Calculated properties

With rev-vdW-DF2, we obtain for C2H2 adsorbed on the clean Cu(111) surface (coverage 1.14 per nm², intact) a shortest C-Cu bond length between adsorbate and surface of 2.03 angstrom.